Crystal & Space group & Case & Theory & Substitution energy [eV] \\
\hline
HfZrO4 & Cmmm & Bi substituting for Zr, 1 in 4 & PET-OMat-S (machine-learned potential) & 7.82 \\